Simulation summary

Within HSE06, a (110) slab of AuSbTe [C2/c, #15] (12.6 Å thick film) is found to have a theoretical band gap Eg of 0.72 eV.